Calculated properties

With DFT (LDA), we obtain for the tetragonal (P42/nmc) phase of HfO2 doped with Mg on 3.12% of cation sites, with 1.56% of the O sites vacant for charge compensation (-1% biaxial strain relative to the polar phase's (111) plane, lowest-energy orientation for this phase, one Hf31MgO63 SQS cell) (remark: the same calculation in r2SCAN+rVV10 missed its lab check; the tetragonal cell is distorted, and is tetragonal only on average) a mean static dielectric constant at fixed strain of 32.2, a static relative permittivity perpendicular to the film plane, strain held fixed, 4-fold axis inclined about 55° to the normal of 30.0, an ε_min^S (static, smallest principal value) of 20.7, a second-largest principal static permittivity at constant strain of 34.7 and an ε_max^S (static, largest principal value) of 41.2. Calculations on monoclinic P21/c HfO2 with 12.5% cation-site Sc doping and 3.12% of O sites vacant for charge compensation (fully relaxed, single Hf28Sc4O62 SQS) with DFT (PBEsol) yield a mean static dielectric constant at fixed strain of 17.8, an ε_min^S (static, smallest principal value) of 15.2, a second-largest principal static permittivity at constant strain of 18.5 and an ε_max^S (static, largest principal value) of 19.5. With DFT (PBEsol), we obtain for perovskite SrTiO3:N,F (1 N_O + 1 F_O per 4 f.u.) (minimum-energy configuration among those sampled, fully optimized, P1 symmetry, a ≤ b ≤ c in pseudocubic notation, monodomain, clamped-cell response at 0 K) (remark: the same calculation in r2SCAN+rVV10 missed its lab check; a very soft mode makes the permittivity uncertain along one axis; functionals give different space groups; the cell is polar, so this may be a frozen ferroelectric's response; omits the quantum motion that keeps real SrTiO3 non-polar) an avg. static dielectric constant κ of 102, a static dielectric tensor component εaa of 121, a static κ along the b axis of 131 and a c-axis static dielectric constant of 53.3. Calculations on monoclinic (P21/c) HfO2 with Y on 6.25% of the cation sites, Ti on 3.12% of the cation sites and compensating vacancies on 1.56% of the O sites (stress-free, one quasi-random Hf29Y2TiO63 cell) with DFT (PBEsol) yield a mean static dielectric constant at fixed strain of 18.3, an ε_min^S (static, smallest principal value) of 15.7, a second-largest principal static permittivity at constant strain of 18.7 and an ε_max^S (static, largest principal value) of 20.6. Calculations on HfO2 in the monoclinic P21/c phase with cation-site fractions of 12.5% Gd and 6.25% Si and a compensating O-site vacancy fraction of 3.12% (fully relaxed, single Hf26Gd4Si2O62 SQS) with DFT (PBEsol) yield a mean static dielectric constant at fixed strain of 17.5, an ε_min^S (static, smallest principal value) of 15.0, a second-largest principal static permittivity at constant strain of 17.9 and an ε_max^S (static, largest principal value) of 19.6. With DFT (r2SCAN), we obtain for monoclinic (P21/c) Hf0.5Zr0.5O2 with Sc on 6.25% of the cation sites and compensating vacancies on 1.56% of the O sites (clamped to the polar phase's (001) plane at -1% biaxial strain, in its own lowest orientation, one quasi-random Hf15Zr15Sc2O63 cell) (remark: not checked against measurements) a mean static dielectric constant at fixed strain of 18.1, an out-of-plane static permittivity at fixed strain, long axis along the film normal and twofold axis in plane of 15.6, a mean optical dielectric constant of 4.68, an ε_min^S (static, smallest principal value) of 15.3, a second-largest principal static permittivity at constant strain of 19.3 and an ε_max^S (static, largest principal value) of 19.6. Calculations on P42/nmc HfO2 containing 6.25 cation% Sn and non-compensating O vacancies on 1.56% of the O sublattice (fully relaxed, single Hf30Sn2O63 SQS) with DFT (LDA) (remark: the same calculation in r2SCAN+rVV10 missed its lab check; the tetragonal cell is distorted, and is tetragonal only on average) yield a mean static dielectric constant at fixed strain of 34.2, an ε_min^S (static, smallest principal value) of 20.5, a second-largest principal static permittivity at constant strain of 38.5 and an ε_max^S (static, largest principal value) of 43.7. With DFT (LDA), we obtain for monoclinic (P21/c) HfO2 with Si on 6.25% of the cation sites (stress-free, one quasi-random Hf30Si2O64 cell) a mean static dielectric constant at fixed strain of 17.3, an ε_min^S (static, smallest principal value) of 15.0, a second-largest principal static permittivity at constant strain of 17.6 and an ε_max^S (static, largest principal value) of 19.5.